Simulation summary

r2SCAN+SOC run on thallium lead selenide Tl2Pb2Se3 (C2/m), (110)-oriented surface, 12.4 Å thick finished: calculated energy band gap = 1.09 eV
HSE06 run on yttrium scandium antimonide YScSb2, slab cut parallel to the (001) plane, ≈8-Å-thick layer, film plane {110} in the underlying cubic frame finished: calculated energy band gap = 0.00 eV